Q: What does r²SCAN give for magnesium and silicon co-doped zinc blende GaN, 12.5 at.% Mg and 12.5 at.% Si on the cation sublattice (unstressed, disorder represented by a single Ga36Mg6Si6N48 quasirandom cell) (remark: not checked against measurements)?
A: The relative energy with respect to the wurtzite phase is -16.9 meV per formula unit.

Q: What does rev-vdW-DF2//r2SCAN+rVV10 give for the etch step (*Ge)2(*SiH)SiH + HCl(g) → (*Ge)2SiHCl + *SiH2 (HCl breaking the Si-Si dimer bond; Ge in place of two of the site's Si neighbours) on Si(100)-(2×1) passivated with one H per dimer atom (two per dimer) (surface unit cell of 1.18 nm²) (remark: not checked against measurements)?
A: The adsorption energy before reaction (negative if bound) is -0.14 eV and the product energy with respect to the separated reactants is -0.92 eV.

Q: What does r²SCAN give for an O atom (bonded to 1 Ga and 3 Zn; 2.77 Å from the defect) at interstitial H (charge -1; as H on metal; nearest metals Ga at 1.6 Å, Ga at 2.2 Å, Ga at 3.0 Å, Zn at 3.1 Å and Zn at 3.3 Å) in amorphous GaZnO_x (Ga/Zn = 1/1) (remark: such values missed their lab check; a learned potential made the glass; usually not the lowest form at this charge)?
A: The ¹⁷O quadrupolar coupling constant C_Q is -1.03 MHz and the electric field gradient asymmetry parameter is 0.27.

Q: What does r2SCAN on r2SCAN+rVV10 geometries give for the reaction Si-CH3 + H2 → Si-H + CH4 of one molecule with one Si-CH3 bond in a-SiC:H with 42 at.% H (modeled as Si40C44H60) (at one 1.89 Å bond picked for a low transition state, with the attacked Si bonded to 3 C and 1 Si, and the leaving C to 3 H and 1 Si at angles of 107°, 107° and 119° to the bond) (remark: the same calculation in r2SCAN+rVV10 missed its lab check on reaction energies; the glass is a bond-switching model)?
A: The E_products − E_reactants (free molecule and empty glass as reactants, byproduct removed to the gas phase) is -0.59 eV.

Task: estimate the HSE06//r2SCAN+rVV10 result for the removal of one surface atom as H2O(g) on F-bearing a-Al2O3 + 7.2 HF(ads)/nm² in a rearranged geometry (surface unit cell of 1.11 nm²) (remark: not checked against measurements; a rebuilt layer, which a real surface needn't reach; an upper bound; one patch of a glass that a learned potential made).
Answer: energy cost of removal at the easiest site found, with any ligands abstracted from the surface 1.00 eV

Task: estimate the r2SCAN + one-dimensional multiphonon theory with HSE06 coupling result for hydrogen at an interstitial site in zircon-type HfSiO4 (spin state with total moment 0 μB for defect charge +1 and 1 μB for defect charge 0) (remark: one charge is never the lowest (negative U); the carrier changes its orbital on the way; one vibration describes it poorly; from an extrapolated curve; other routes probably dominate; such values missed their lab check badly, and real capture can be far faster).
Answer: electron capture cross-section σn at room temperature via direct multiphonon emission, defect charge q = +1 before capture 2.8e-23 cm²

Task: estimate the r²SCAN result for N at the Σ5 (210)[001] symmetric tilt grain boundary in bcc W (one solute atom per 0.90 nm²) (remark: not checked against measurements).
Answer: surface segregation energy from an interstitial site in bulk W, solute at its most stable site on either fracture surface (negative if bound) -4.13 eV

Q: What does r2SCAN+rVV10 give for Ti-doped polar orthorhombic ZrO2 (Pca2₁) with Ti on 6.25% of cation sites (one Zr30Ti2O64 quasi-random supercell as a single-domain (001) film, equibiaxial strain of -3%, Voigt axes set with 1 on the long axis and 3 on the polarization vector counted from the fluorite structure)?
A: The unrelaxed-ion elastic constant C33 is 439 GPa.